First-principles data

Pm3̄m NiAl (110)/Fm3̄m PbS (100) by r²SCAN+rVV10 (remark: this method failed a lab check: work of separation) => work of separation W_sep 1.13 J/m^2
F-43m ZnS(100) on Pbcn Rh2O3(100) by r²SCAN+rVV10 => work of separation W_sep 1.99 J/m^2, minimum distance across the interface d_min 2.01 Å, interface dipole Δ -0.23 eV
P6₃/mmc Ti₂GaN (0001)/I4̄2m Zr₃GeO₈ (101) by r²SCAN+rVV10 (remark: this method failed a lab check: work of separation) => work of separation W_sep 3.01 J/m^2
Co (0001) in contact with La-terminated La₂SiO₅ (010) (X1 oxyorthosilicate type) by r²SCAN+rVV10 (remark: this method failed a lab check: a work of adhesion's change between two substrates) => work of separation W_sep 1.22 J/m^2, effective work of adhesion min(W_sep, 2γ_metal) 1.22 J/m^2, wetting angle 122 degrees
R-3m Pt2Te3(0001) on P-3m1 Pr2O2Se(0001) by r²SCAN+rVV10 (remark: this method failed a lab check: work of separation) => work of separation W_sep 0.51 J/m^2
Pnnm OsP₂ (101)/P6₃/mmc LaSeF (101̄0) by r²SCAN+rVV10 => work of separation W_sep 0.56 J/m^2, minimum distance across the interface d_min 2.16 Å, interface dipole Δ 0.69 eV
P4₁2₁2 Ti₅Si₄ (100)/Pnma SrY₂O₄ (100) by r²SCAN+rVV10 (remark: this method failed a lab check: work of separation) => work of separation W_sep 1.83 J/m^2
P4₂/mnm MoO₂ (101)/Fm3̄m YH₂ (111) by r²SCAN+rVV10 => work of separation W_sep 2.23 J/m^2, minimum distance across the interface d_min 1.83 Å